Computed values

Compound; Space group; Case; Method; Remark; Result; experimental value
suspended 4-cation-layer-thick TiO₂ membrane cut parallel to the (101) plane of anatase (I41/amd); -; 2×1 cell, 1 × (3 O replaced by 2 N) on each face per 39 Å² cell; HSE06 on r²SCAN+rVV10 geometries; not checked against measurements; "surface energy (mean of both faces, relative to the crystal and free NH3 and H2O at 0 K) 2.5 J/m²; energy change from the bare film (per 3 O replaced by 2 N, taking up NH3 and giving off H2O, negative if favorable) 4.719 eV; magnitude of the difference between its faces' vacuum levels 0.00 eV; change in ionisation energy from the bare film (from the bulk band edge, mean of both faces) -1.03 eV"; -
free-standing 4-cation-layer (0001) slab of hexagonal P-3m1 La₂O₃; -; indices based on a 3.9 × 3.9 × 6.1 Å unit cell, -2% in-plane biaxial strain, no adsorbates; r²SCAN+rVV10; not checked against measurements; "surface energy (mean of both faces, relative to the equally strained crystal) 0.9 J/m²; energy relative to the bulk hexagonal (P-3m1) phase without strain 381.8 meV per cation; energy of the equally strained crystal that it was cut from relative to the bulk hexagonal (P-3m1) phase without strain 25.0 meV per cation; magnitude of the difference between its faces' vacuum levels 0.00 eV"; -
antipolar Pbca ZrO₂ (001) slab in vacuum (6 cation layers); -; indices based on a 10.1 × 5.3 × 5.1 Å unit cell, +1.5% in-plane biaxial strain, no adsorbates; r²SCAN on r²SCAN+rVV10 geometries; "not checked against measurements; it may have no barrier to the lower form; only metastable"; "surface energy (mean of both faces, relative to the equally strained crystal) 1.7 J/m²; energy relative to the bulk monoclinic (P21/c) phase without strain 539.2 meV per cation; magnitude of the difference between its faces' vacuum levels 0.00 eV"; -
a free-standing (001) film of 10 cation layers cut from rutile (P42/mnm) GeO2; -; 2×2 cell, with 4 H2O taken up on each face per 78 Å² cell; LDA on r²SCAN+rVV10 geometries; the same calculation in r2SCAN+rVV10 missed its lab check; "surface energy (mean of both faces, relative to the crystal and free H2O at 0 K) 0.4 J/m²; energy change from the bare film (per H2O taken up, negative if favorable) -2.497 eV"; -
a free-standing (100) film of 8 cation layers cut from rock salt (Fm-3m) GaN; -; 2×2 cell, with 3 H2O taken up on each face per 36 Å² cell; PBEsol on r²SCAN+rVV10 geometries; "the same calculation in r2SCAN+rVV10 missed its lab check; it may have no barrier to the lower form; only metastable"; "surface energy (mean of both faces, relative to the crystal and free H2O at 0 K) -1.1 J/m²; energy change from the bare film (per H2O taken up, negative if favorable) -1.613 eV"; -
free-standing (011) slab of monoclinic (P21/c) Hf₀.₅Zr₀.₅O₂ with 8 cation layers; -; Hf and Zr ordered on alternate planes, each surface having 1 × (2 N in place of 3 O) per 38 Å²; HSE06 on r²SCAN+rVV10 geometries; not checked against measurements; "surface energy (mean of both faces, relative to the crystal and free NH3 and H2O at 0 K) 3.4 J/m²; energy relative to the bulk monoclinic (P21/c) phase and free NH3 and H2O at 0 K 1000.4 meV per cation; energy change from the bare film (per 3 O replaced by 2 N, taking up NH3 and giving off H2O, negative if favorable) 4.379 eV; magnitude of the difference between its faces' vacuum levels 0.04 eV; change in ionisation energy from the bare film (from the bulk band edge, mean of both faces) -1.07 eV"; -
cubic TiN (titanium nitride); Fm3̄m, no. 225; titanium-terminated (111) face, assuming the surface does not reconstruct; GGA-PBEsol; not checked against measurements; surface energy (chemical potentials midway between the pure elements' limits) 3.9 J/m²; -
antipolar Pbca HfO₂ (010) slab in vacuum (6 cation layers); -; hkl in the 10.0 × 5.2 × 5.0 Å cell setting, O → 2 F substitution at a coverage of 2 per 50 Å² on each surface; r²SCAN on r²SCAN+rVV10 geometries; not checked against measurements; "surface energy (mean of both faces, relative to the crystal and free HF and H2O at 0 K) -0.1 J/m²; energy relative to the bulk monoclinic (P21/c) phase and free HF and H2O at 0 K 31.1 meV per cation; energy of the crystal that it was cut from relative to the bulk monoclinic (P21/c) phase 44.1 meV per cation; magnitude of the difference between its faces' vacuum levels 0.00 eV"; -
(132)-oriented cubic Co surface; Fm3̄m, no. 225; non-reconstructed, misoriented from the (111) plane; GGA-PBEsol; not checked against measurements; surface energy 3.0 J/m²; Co (Fm-3m): mean surface energy 2.282 J/m² (high temperature, near melting point)